We ran r²SCAN on trigonal Zr6N(01-13) (space group P-3m1, trigonal) and found that its specific surface energy is 1.70 J/m2.
When the (102) surface of RbCu4S3 (space group P4/mmm) is calculated with r²SCAN, the specific surface energy is 0.27 J/m2.
We ran r²SCAN on trigonal Nb6Mg3O11(0001) (space group P-3m1, trigonal) and found that its specific surface energy is 1.62 J/m2.
When zinc-blende gallium bismuthide is calculated with r²SCAN, the density ρ is 7.22 g/cc, the ΔE vs. competing phases is -25 meV atom⁻¹, the cohesion energy is 2.59 eV atom⁻¹ and the total DOS at the Fermi energy is 0.05 per eV per atom.
We ran r²SCAN on tetragonal BeNb2 (space group I4/mcm, tetragonal) and found that its formation enthalpy is -0.11 eV atom⁻¹.
When monoclinic Ga4Fe3V9(1 1 -4) (space group Pm, monoclinic) is calculated with r²SCAN, the specific surface energy is 2.29 J/m2.
When orthorhombic CdSr2As2(0 0 1) (space group Cmc21, orthorhombic) is calculated with r²SCAN (remark: may be polar), the specific surface energy is 0.76 J/m2.
When Sc3Ga (space group P63/mmc) is calculated with r²SCAN, the mean energy for a set of vacant lattice sites is 1.39 eV.
We ran band alignment in G0W0 (on r2SCAN's bands) on monoclinic Lu2Na2B2TeO10(0 1 0) (space group P21/c, monoclinic) and found that its G0W0 ionization potential of the most stable surface is 7.66 eV and its depth of the G0W0 quasiparticle conduction band edge below the vacuum level is 1.46 eV.
We ran r²SCAN on rhombohedral OsBaRb2O6 (space group R-3, rhombohedral) and found that its bulk elastic modulus is 63 GPa.
We ran r2SCAN+rVV10 on monoclinic TiCd4Ag8Si3Te8Se8 (space group C2, monoclinic) and found that its density ρ is 5.71 g/cc, its ΔE vs. competing phases is 86 meV atom⁻¹ and its cohesion energy is 3.20 eV atom⁻¹.
When orthorhombic FeLa3O6 (space group Cmc21, orthorhombic) is calculated with r²SCAN, the largest site-resolved magnetic moment is 3.62 μB, the magnetisation μ_0M is 0.37 T and the energy of the lowest non-ferromagnetic order relative to the ferromagnetic state is 1 meV per magnetic atom.
When GdFeO3-type VTbO3 (element: V) is calculated with r2SCAN+U+V, the mean Hubbard parameter U from r2SCAN linear-response calculations is 5.75 eV and the average metal–ligand intersite Hubbard V from linear response (r2SCAN) is 0.93 eV.
When the (100) surface of Sr7In3N2 (space group Cmmm) is calculated with r²SCAN, the specific surface energy is 0.57 J/m2.
When monoclinic Sc5Te2 (space group C2/c, monoclinic) is calculated with r²SCAN, the density ρ is 4.53 g/cc, the ΔE vs. competing phases is 127 meV atom⁻¹, the cohesion energy is 4.19 eV atom⁻¹ and the total DOS at the Fermi energy is 0.97 per eV per atom.
When the (101) surface of Sc5Ge4 (space group Pnma) is calculated with GGA-PBEsol, the specific surface energy is 1.37 J/m2.